Computed values

## a-InGaZnO4 with 6.9 OH/nm², reaction O-Hf(C5H5)(NMe2)2* + H2O → O-Hf(C5H5)(NMe2)(OH)* + HNMe2 (co-reactant's ligand exchange; following O-H* + HfCp(NMe2)3 → O-Hf(C5H5)(NMe2)2* + HNMe2; the grafted Hf is bonded to two O of the surface), slab model with a 1.16 nm² lateral cell
rev-vdW-DF2//r²SCAN+rVV10 results
remark: not checked against measurements; one patch of a glass that a learned potential made
energy of adsorption before reaction, with negative values for bound states: -0.88 eV
reaction energy ΔE, separated reactants → separated products: 0.50 eV
reaction energy for the lowest-energy site found, between separated reactants and separated products: -0.52 eV
reaction energy ΔE, separated reactants → adsorbed products (before desorption): -1.19 eV
energy cost of desorbing the gaseous product from the surface: 1.69 eV

## α-quartz SiO2 [P3221, No. 154], As-on-Si substitution complexed with a S-on-O substitution (As(Si)–S(O)), charge 0, spin 1/2, about C1 symmetry, nucleus: As with 3 O at 1.75 to 1.79 Å and 1 S at 2.34 Å, part of the defect, 2.34 Å from the atom with the most spin
PBEsol on HSE06 geometries results
remark: the isotropic part lacks core polarization; in a test radical the isotropic part was over 25% off the all-electron value
isotropic part of the ⁷⁵As hyperfine interaction: 3256 MHz
b(⁷⁵As) (anisotropic hf term, A∥ = a + 2b): 48.4 MHz

## monoclinic HfO2(001) after fluorination, with 7.6 F atoms/nm² in bridge sites, surface Hf atom (bonded to 4 O and 2 F, and to Cl of the adsorbate; 1.0 Å below the adsorbate-free surface's top heavy atom) beside intact adsorbed SiMe3Cl, θ = 0.95 nm⁻²
HSE06 ΔSCF on r²SCAN+rVV10 geometries results
remark: its lab check passed, but had no case like this; one of several forms of this termination; the surface is metastable, as it has a lower form; at best metastable, as a reacted form is lower; less sure for a transition metal in a compound
Hf 4f7/2 core-level shift with respect to the substrate line: 0.12 eV

## amorphous Ga-Zn-O with Ga:Zn = 2:1, O atom (of a hydroxyl; neighbours Ga at 1.88 Å (which has 4 O), Ga at 1.88 Å (4 O); H at 1.015 Å; 1.01 Å from the defect) at interstitial H (charge +1; as a hydroxyl; nearest metals Ga at 2.4 Å, Ga at 2.6 Å, Zn at 2.6 Å, Ga at 2.6 Å and Zn at 3.2 Å)
LAK with a full core hole on r²SCAN geometries results
remark: such values missed their lab check; a learned potential made the glass
ΔE_onset (O K-edge XAS, relative to the same atom without the defect): 1.64 eV
shift in the center of gravity of the O K-edge absorption relative to the same atom without the defect: 1.27 eV

## H3PO4-induced splitting of Si(OH)3-OSi(OH)2F (SiO2 model cluster) at its Si–O bond under aqueous conditions, 3 additional explicit water molecules, 1 M etchant, associative mechanism
r²SCAN-D4/SMD//B3LYP-D4 results
remark: this method missed its lab check
ΔG of the reactant complex vs. separated reactants (25 °C): -6.7 kJ mol⁻¹
free energy of TS1 with respect to the isolated reactants at 25 °C (Si–O formation with 2 H transfers): 52.2 kJ mol⁻¹
free-energy difference at 25 °C (first intermediate, an adduct, minus separated reactants): 28.2 kJ mol⁻¹
Gibbs free energy change from the separated reactants to the second intermediate, an adduct, at 25 °C: 43.7 kJ mol⁻¹
Gibbs free energy of TS3 (Si-O bond cleavage and H transfer) relative to the separated reactants at 25 °C: 59.2 kJ mol⁻¹
Gibbs free energy of the product complex relative to the separated reactants at 25 °C: 9.8 kJ mol⁻¹

## N substituting for O, with H added, near the a-SiO2/a-InGaZnO4 interface, 1.1 Å into the a-InGaZnO4 from interface 2
HISS results
remark: one site in one model; a metastable level in HSE06; the passivant doesn't stay bonded at the defect; includes a wider rearrangement of the stack; an unsure charge correction; its depth differs with its charge; the same calculation in HSE06 missed its lab check
(+6/+5) charge transition level above the VBM of amorphous InGaZnO4: 1.82 eV

## the reaction Ru(C2H5)Cp(CO)2* → Ru(C2H5)(CO)2* + (Cp)* on Ru(0001) precovered with 5.0 O per nm², 1.59 nm² cell
r²SCAN+rVV10//rev-vdW-DF2 results
remark: the same calculation in rev-vdW-DF2 missed its lab check on clean surfaces' barriers; the barrier may be too high, as the path starts above the reactants' lowest state; DFT didn't follow the whole path
activation energy from the adsorbed reactant: 1.10 eV
transition-state energy relative to the gas-phase reactant: -1.57 eV

## monoclinic ZrO2 [P21/c], F on O's site next to Nb on Zr's site, in its lowest form at each charge
hybrid DFT (HSE06) results
remark: the pair may not be bound; not checked against measurements
formation energy change ΔE_form at the VBM for defect charge +2 and a -1.5% hydrostatic change in cell volume: -67 meV
formation energy change ΔE_form at the VBM for defect charge +2 and a +1.5% hydrostatic change in cell volume: 28 meV
formation enthalpy change of the defect in charge state +2 with -2% equibiaxial strain in the (001) plane, Fermi energy at the valence-band edge: -380 meV
formation enthalpy change of the defect in charge state +2 with +2% equibiaxial strain in the (001) plane, Fermi energy at the valence-band edge: 195 meV
formation energy relative to the unstrained crystal at -1% strain under [100] uniaxial stress, charge +2, Fermi energy at the valence band edge: -89 meV
formation energy relative to the unstrained crystal at +1% strain under [100] uniaxial stress, charge +2, Fermi energy at the valence band edge: 82 meV

## a shorted capacitor of tetragonal (P4mm) BaTiO3 (001) between Pt(001) electrodes, 17 cation planes thick, ending in BaO, fcc Pt strained to fit the film, abrupt single-domain model, with Ca in place of all the outermost cations at its top interface, polarized away from the top interface
r²SCAN+rVV10 results
remark: not checked against measurements
top-contact Schottky barrier for electrons minus that of the stoichiometric contact: 0.30 eV

## cubic rocksalt (B1) GaN with beryllium and tin substituting 8.33% and 8.33% of the cations, respectively, relaxed lattice parameters and positions (zero stress), one Ga40Be4Sn4N48 SQS, no configurational averaging
DFT (r2SCAN) results
remark: not checked against measurements
lattice parameter a: 4.261 Å

## amorphous In-Ga-O with In:Ga = 1:5, Ga atom (bonded to 5 O; 3.06 Å from the defect) at interstitial H (charge +1; as a hydroxyl; nearest metals Ga at 2.5 Å, In at 2.6 Å, Ga at 2.6 Å, Ga at 2.7 Å and In at 2.8 Å)
DFT (r2SCAN) results
remark: not checked against measurements; a learned potential made the glass; without the cell's charged background, about 0.2 eV higher per unit of positive charge; with the core hole its sign may differ
initial-state ΔBE(Ga 1s) vs. the Ga mean in the defect-free film: 0.63 eV
Ga 1s binding energy shift without final-state effects, relative to the same atom in the absence of the defect: 0.15 eV

## corundum (Al2O3), bismuth on the aluminum site, q = +2, w/o free-carrier scattering, directional avg.
PBEsol (partly with r²SCAN force constants) + T-matrix and Boltzmann transport results
remark: the same calculation in r2SCAN missed its lab check on dopants that give free carriers; the defect's scattering is probably a little low; may not be converged in the phonon mesh
defect concentration for a 10% reduction in lattice thermal conductivity at 300 K: 1.2e+19 per cm³
defect concentration for a 50% reduction in lattice thermal conductivity at 300 K: 2.1e+20 per cm³